DFT results

We ran PBEsol + defect scattering theory on cubic Al2Ca (Fd-3m) (remark: not checked against measurements; this defect holds the excess only above a site fraction of about 4e-09 at 400 °C) and found that its residual resistivity per at.% excess Ca in the dilute limit, with Ca_Al antisite defects is 16.6 μΩ cm.